DFT results

Calculations on a neutral Rb vacancy (11-fold site) in Rb4CuSi2O7 (space group P-1) (28-atom cell, from the pure elements) with r2SCAN yield a formation energy of 3.5 eV. Calculations on neutral Au on the In site (site 4 of 4) in Au₇AgIn₆Sn₂ (space group Pmm2, No. 25) (32-atom supercell, referenced to the pure elements) with PET-OMat-S (machine-learned potential) yield a formation energy of 0.7 eV. With PBEsol, we obtain for a neutral Pd vacancy in Sc₄PdGa₃ (space group Pmm2, No. 25) (32-atom supercell, referenced to the pure elements) a formation energy of 2.6 eV. With PBEsol, we obtain for a neutral Hf vacancy in CaHf₂Ni₉ (space group R3̄m, No. 166) (36-atom supercell, referenced to the pure elements) a formation energy of 3.2 eV.